substitutional W at a site 1.8 Å below the Ir(100) surface; r²SCAN+rVV10 on rescaled rev-vdW-DF2 geometries (remark: the same calculation in rev-vdW-DF2 missed its lab check on pure metals; the real surface reconstructs, unlike this one); W_Ir defect formation energy with chemical potentials from solid W and solid Ir -1.48 eV; segregation energy relative to the equivalent site 3.8 Å below the surface (negative if this site is favored) -0.54 eV
C_Sc in Al3Sc(111) (Al/Sc-terminated, site depth 0.2 Å), C displaced from the lattice site after relaxation; r²SCAN+rVV10 on rescaled rev-vdW-DF2 geometries (remark: the same calculation in rev-vdW-DF2 missed its lab check on pure metals; metastable, as a structure with a displaced host atom lies lower); reaction energy for C substitution on the Sc site, consuming CH4(g) and producing 2 H2(g) and Sc(s) 4.44 eV; segregation energy relative to the equivalent site 4.9 Å below the surface (negative if this site is favored) -0.49 eV